With LDA, we obtain for tetragonal (P42/nmc) ZrO$_2$ co-doped with 12.5 at.% Sc and 6.25 at.% Mo (cation basis) (stress-free, one quasi-random Zr26Sc4Mo2O64 cell) (remark: not checked against measurements) a shortest edge of the pseudocubic cell of 5.018 Å, a middle edge of the pseudocubic cell of 5.049 Å and a longest edge of the pseudocubic cell of 5.083 Å.

Calculations on Hf$_{0.75}$Zr$_{0.25}$O$_2$ with the monoclinic P21/c structure, Y acceptors on 12.5% of the cation sublattice, O-site vacancies (3.12%) providing charge compensation (stress-free, one quasi-random Hf21Zr7Y4O62 cell) with r2SCAN yield a shortest edge of the pseudocubic cell of 5.171 Å, a middle edge of the pseudocubic cell of 5.211 Å and a longest edge of the pseudocubic cell of 5.330 Å.

With r2SCAN+rVV10, we obtain for tetragonal (P42/nmc) ZrO2 with Al on 12.5% of the cation sites and compensating vacancies on 3.12% of the O sites, with the dopants filling adjacent cation planes in turn, normal to the polar phase's c axis (stress-free, Zr28Al4O62 cell) (remark: not checked against measurements) a shortest edge of the pseudocubic cell of 5.035 Å, a middle edge of the pseudocubic cell of 5.064 Å and a longest edge of the pseudocubic cell of 5.183 Å.

Calculations on t-HfO$_2$ (space group P42/nmc) with 3.12% of the anion sites occupied by S (stress-free, Hf32O62S2 cell) with r2SCAN (remark: not checked against measurements; the tetragonal cell is distorted, and is tetragonal only on average) yield a shortest edge of the pseudocubic cell of 5.119 Å, a middle edge of the pseudocubic cell of 5.127 Å and a longest edge of the pseudocubic cell of 5.218 Å.

Calculations on polar orthorhombic Hf$_{0.5}$Zr$_{0.5}$O$_2$ (space group 29) with cation-site Ba at 3.12% and compensating O vacancies on 1.56% of the O sublattice (clamped to the polar phase's (001) plane at 0% biaxial strain, in its own lowest orientation, one quasi-random Zr16Hf15BaO63 cell) with r2SCAN (remark: not checked against measurements) yield a shortest edge of the pseudocubic cell of 5.054 Å, a middle edge of the pseudocubic cell of 5.106 Å and a longest edge of the pseudocubic cell of 5.288 Å.

Calculations on Er-doped antipolar orthorhombic Pbca HfO$_2$ with 6.25% Er on the cation sites and 1.56% charge-compensating O vacancies on the O sites (clamped to the polar phase's (001) plane at +2% biaxial strain, in its own lowest orientation, one quasi-random Hf30Er2O63 cell) with r2SCAN (remark: not checked against measurements) yield a shortest edge of the pseudocubic cell of 4.962 Å, a middle edge of the pseudocubic cell of 5.145 Å and a longest edge of the pseudocubic cell of 5.365 Å.

With LDA, we obtain for Hf$_{0.25}$Zr$_{0.75}$O$_2$ in the tetragonal P42/nmc structure with Gd replacing 6.25% of the cations, charge-balanced by vacancies on 1.56% of the O sites (stress-free, one quasi-random Zr23Hf7Gd2O63 cell) (remark: not checked against measurements) a shortest edge of the pseudocubic cell of 5.046 Å, a middle edge of the pseudocubic cell of 5.062 Å and a longest edge of the pseudocubic cell of 5.092 Å.

With r2SCAN, we obtain for antipolar orthorhombic (Pbca) Hf0.25Zr0.75O2 with La on 12.5% of the cation sites and compensating vacancies on 3.12% of the O sites (stress-free, one quasi-random Zr21Hf7La4O62 cell) (remark: not checked against measurements) a shortest edge of the pseudocubic cell of 5.103 Å, a middle edge of the pseudocubic cell of 5.184 Å and a longest edge of the pseudocubic cell of 5.312 Å.

Calculations on Ga-doped antipolar orthorhombic Pbca Hf$_{0.5}$Zr$_{0.5}$O$_2$ with 12.5% Ga on the cation sites and 3.12% charge-compensating O vacancies on the O sites (clamped to the polar phase's (111) plane at -2% biaxial strain, in its own lowest orientation, one quasi-random Hf14Zr14Ga4O62 cell) with r2SCAN+rVV10 (remark: not checked against measurements) yield a shortest edge of the pseudocubic cell of 4.972 Å, a middle edge of the pseudocubic cell of 5.018 Å and a longest edge of the pseudocubic cell of 5.188 Å.

With r2SCAN, we obtain for tetragonal (P42/nmc) HfO$_2$ co-doped with 9.38 at.% Ga and 9.38 at.% V (cation basis) (stress-free, one quasi-random Hf26Ga3V3O64 cell) (remark: not checked against measurements; the tetragonal cell is distorted, and is tetragonal only on average) a shortest edge of the pseudocubic cell of 5.014 Å, a middle edge of the pseudocubic cell of 5.050 Å and a longest edge of the pseudocubic cell of 5.287 Å.

Calculations on Be-doped antipolar orthorhombic Pbca Hf$_{0.5}$Zr$_{0.5}$O$_2$ with 3.12% Be on the cation sites and 1.56% charge-compensating O vacancies on the O sites (clamped to the polar phase's (111) plane at 0% biaxial strain, in its own lowest orientation, one quasi-random Zr16Hf15BeO63 cell) with r2SCAN (remark: not checked against measurements) yield a shortest edge of the pseudocubic cell of 5.036 Å, a middle edge of the pseudocubic cell of 5.097 Å and a longest edge of the pseudocubic cell of 5.263 Å.

Calculations on Hf$_{0.5}$Zr$_{0.5}$O$_2$ with the monoclinic P21/c structure, Tm acceptors on 6.25% of the cation sublattice, O-site vacancies (1.56%) providing charge compensation (stress-free, one quasi-random Hf15Zr15Tm2O63 cell) with r2SCAN+rVV10 (remark: not checked against measurements) yield a shortest edge of the pseudocubic cell of 5.143 Å, a middle edge of the pseudocubic cell of 5.207 Å and a longest edge of the pseudocubic cell of 5.304 Å.

With LDA, we obtain for antipolar orthorhombic (Pbca) HfO2 with N on 3.12% of the anion sites and H on 3.12% of the anion sites (stress-free, Hf32O60N2H2 cell) (remark: not checked against measurements) a shortest edge of the pseudocubic cell of 4.951 Å, a middle edge of the pseudocubic cell of 5.017 Å and a longest edge of the pseudocubic cell of 5.172 Å.

With r2SCAN, we obtain for anion-doped polar o-ZrO$_2$ with 3.12% of the anion sites occupied by N and 1.56% of the O sites vacant as charge compensation (clamped to the polar phase's (111) plane at 0% biaxial strain, in its own lowest orientation, Zr32O61N2 cell) (remark: not checked against measurements) a shortest edge of the pseudocubic cell of 5.083 Å, a middle edge of the pseudocubic cell of 5.111 Å and a longest edge of the pseudocubic cell of 5.281 Å.

Calculations on Ca-doped antipolar orthorhombic Pbca Hf$_{0.25}$Zr$_{0.75}$O$_2$ with 3.12% Ca on the cation sites and 1.56% charge-compensating O vacancies on the O sites (stress-free, one quasi-random Zr24Hf7CaO63 cell) with r2SCAN (remark: not checked against measurements) yield a shortest edge of the pseudocubic cell of 5.041 Å, a middle edge of the pseudocubic cell of 5.111 Å and a longest edge of the pseudocubic cell of 5.265 Å.